Computed values

Crystal	Symmetry	Functional	Result
VTiCrO6	P42nm	r²SCAN+U	ρ_calc 4.55 g/cm³
NbLaB4	P6/mmm	r2SCAN	NN B–B separation 1.82 Å; NN Nb–B separation 2.46 Å; NN La–B separation 2.90 Å
La2ScZrSb4	P2/m	r²SCAN+rVV10	mean imaginary dielectric constant ε₂ due to interband transitions at wavelengths of 800 to 2500 nm 8.6
GaTlSi3O8	P-1	r2SCAN	formation enthalpy -2.6 eV atom⁻¹